DFT results

Q: What does r2SCAN meta-GGA give for cubic Nb6SnTe (No. 200)?
A: The orbital-resolved DOS at E_F for Nb 4d (eV⁻¹ per Nb atom) is 0.39, the orbital-resolved DOS at E_F for Sn 5s (eV⁻¹ per Sn atom) is 0.009, the orbital-resolved DOS at E_F for Sn 5p (eV⁻¹ per Sn atom) is 0.051, the orbital-resolved DOS at E_F for Te 5s (eV⁻¹ per Te atom) is 0.003 and the orbital-resolved DOS at E_F for Te 5p (eV⁻¹ per Te atom) is 0.026.